Calculated properties

Compound, Case, Functional, Remark, Quadrupole coupling eQVzz/h of ⁵⁵Mn [MHz]
wurtzite GaN, "manganese dopant on a gallium site next to a magnesium dopant on a gallium site, charge +1, spin 1, about Cs symmetry, nucleus: Mn with 4 N at 1.76 to 1.82 Å, part of the defect and with the most spin", PBEsol on HSE06 geometries, not checked against measurements, 7.57